Calculated properties

CsVCl3 (cesium vanadium chloride) (#194), biaxially strained by +1.5% in the (0001) plane, cell otherwise fixed | vdW-DF2 (remark: doubtful: the run may have ended in a false, metastable or unconverged electronic or spin state) | maximum local spin moment: 2.111 μ_B [experiment: unstrained CsVCl3 (CsNiCl3 type, P63/mmc): ordered moment = 1.97 μB (for V)]
Zr2Ti2CrN5 (zirconium titanium chromium nitride) (#8), parallel spins | r2SCAN-L | maximum local spin moment: 2.318 μ_B
KNaPuCl6 (potassium sodium plutonium chloride) (#8), biaxially strained by +3% in the (001) plane, cell otherwise fixed | hybrid DFT (HSE06) | maximum local spin moment: 4.246 μ_B
TiTaFePt intermetallic (#216), lattice fixed to that of TiTaFeCo | DFT (PBEsol) | maximum local spin moment: 1.306 μ_B
Cl5 Mo1 Na2 O1 (#107) | HLE17 | maximum local spin moment: 1.004 μ_B
CoPt2Pd5 (I4/mmm) | DFT (PBEsol) | maximum local spin moment: 2.110 μ_B
Mg4MnPd5 (P4/mmm) | PBEsol+SOC (remark: not the ground state) | maximum local spin moment: 3.881 μ_B | highest atom-resolved orbital moment mL in absolute value: 0.016 μ_B
AgFeSnSe4 (Imma) | HSEsol | maximum local spin moment: 1.356 μ_B